- indium gallium oxide (amorphous, 1 In per 2 Ga), Ga atom (bonded to 5 O; 3.85 Å from the defect) at an O vacancy holding one H (charge +1; as H on metal; the missing O was bonded to 1 In and 2 Ga; nearest metals Ga at 1.9 Å, Ga at 2.0 Å, In at 2.3 Å, In at 3.3 Å and Ga at 3.5 Å): HSE06 on r²SCAN geometries (remark: such values missed their lab check; a learned potential made the glass) quadrupole coupling C_Q of ⁷¹Ga 12.4 MHz